DFT results

According to HSE06, CaAuBr4 [P21/c] has a computed least direct gap of 1.28 eV and a computed band gap with spin-orbit coupling of 1.28 eV. According to HSE06, O6SnTiZr [P42nm, tetragonal] has a computed least direct gap of 3.70 eV, a computed band gap with spin-orbit coupling of 3.70 eV and a computed least direct gap with spin-orbit coupling of 3.70 eV. According to HSE06, Hg3PaSe2F6 [C2/m] has a computed least direct gap of 0.95 eV and a computed band gap with spin-orbit coupling of 0.82 eV. According to HSE06, KNaS2Zn [C2/c, monoclinic] has a computed least direct gap of 3.52 eV and a computed band gap with spin-orbit coupling of 3.51 eV.